Simulation summary

With r²SCAN+rVV10, we obtain for orthorhombic ordered CdSe0.25S0.75 (110) in Pmn21 a surface energy of 0.5 J/m2. With r²SCAN, we obtain for cubic CoGe (100) (spin-paired calculation) a surface energy of 1.4 J/m2. With r²SCAN, we obtain for the (10-10) surface of Ba24Zr5ReO36 in P-3 a surface energy of 0.8 J/m2. With r²SCAN+rVV10, we obtain for the (111) surface of MnPt7 in Fm-3m a surface energy of 2.1 J/m2. Calculations on monoclinic SbPO4 (001) in P21/m with r²SCAN+rVV10 yield a surface energy of 0.3 J/m2. Calculations on cubic Ag4(SO4)Te (210) in P213 with r²SCAN yield a surface energy of 0.4 J/m2. Calculations on the (110) surface of Ag3(CO3)2 in P-1 with r²SCAN yield a surface energy of 0.1 J/m2. Calculations on triclinic Cu13Si2 (113) in P-1 with r²SCAN yield a surface energy of 1.4 J/m2.